DFT results

crystal  method  remark  result
F-43m ZnSe(110) on Fm-3m BaO(100), fit 2  r²SCAN+rVV10  -  work of interfacial separation 0.619 J/m2; minimum distance across the interface d_min 1.91 angstrom; interface dipole Δ 2.78 eV
CsF(100)/MgO(100) junction  r²SCAN+rVV10  -  work of interfacial separation 0.462 J/m2; minimum distance across the interface d_min 2.23 angstrom; interface dipole Δ -2.51 eV
Fm-3m Li2O(111) on I41/amd SrCu2O2(100)  r²SCAN+rVV10  -  work of interfacial separation 0.889 J/m2; minimum distance across the interface d_min 1.90 angstrom; interface dipole Δ -0.726 eV
LaCu2(10-11)/hexagonal GaN(10-10) junction  r²SCAN+rVV10  this method failed a lab check: work of separation  work of interfacial separation 2.58 J/m2
P63/mmc GaS(0001) on Pmmn CrSBr(001)  r²SCAN+rVV10  -  work of interfacial separation 0.177 J/m2; minimum distance across the interface d_min 3.60 angstrom; interface dipole Δ -0.00117 eV
P6/mmm FeSn(0001) on Pmc21 AlGaN2(010) [wurtzite (10-10)]  r²SCAN+rVV10  this method failed a lab check: work of separation  work of interfacial separation 2.10 J/m2
Ag2F(10-10)/ZnF2(110) junction, lattice match 2  r²SCAN+rVV10  this method failed a lab check: work of separation  work of interfacial separation 0.819 J/m2
PbF2(111)/BaSnF6(11-20) junction  r²SCAN+rVV10  -  work of interfacial separation 0.515 J/m2; minimum distance across the interface d_min 2.53 angstrom; interface dipole Δ -0.396 eV
Ir(001)/MgO(001) interface  r²SCAN+rVV10  this method failed a lab check: a work of adhesion's change between two substrates  work of separation (WoS) 1.16 J/m2; interfacial work of adhesion (bounded above by 2γ of the metal) 1.16 J/m2; contact angle 132 °
KCl(100)/MgTe2(100) junction  r²SCAN+rVV10  -  work of interfacial separation 0.177 J/m2; minimum distance across the interface d_min 3.56 angstrom; interface dipole Δ -0.403 eV
TiGe2(111)/CaO(100) junction  r²SCAN+rVV10  this method failed a lab check: work of separation  work of interfacial separation 0.606 J/m2
MgO(100)/AgLaOS(102) junction  r²SCAN+rVV10  -  work of interfacial separation 0.824 J/m2; minimum distance across the interface d_min 2.06 angstrom; interface dipole Δ -0.634 eV